DFT results

[DD-RSH-CAM] 2H-WSe2, Er-for-W substitution (ErW): d_min(Er–Se), q = -3 = 2.68 Å, erbium displacement from the lattice site in the -3 charge state = 0.01 Å